Task: estimate the r2SCAN result for Ca2CuO6Te (P21/c).
Answer: electron effective mass 6.60 m_e

Q: What does r2SCAN+rVV10 give for C22H16O (P-1)?
A: The electron effective mass is 26.00 m_e.

Q: What does r2SCAN+U give for Br5CeLa (P21/m)?
A: The electron effective mass is 47.00 m_e.

Task: estimate the r2SCAN+rVV10 result for Cl6Pu (R-3).
Answer: electron effective mass 14.00 m_e